Simulation summary

Crystal  Space group  Case  Method  Strain-induced change in total energy [meV per atom]  Axial stress under uniaxial loading (tensile positive) [GPa]
TiW intermetallic  #65  uniaxial strain ε = +3.6% along [001]  PET-MAD-S 1.6 (machine-learned potential)  9.252  4.880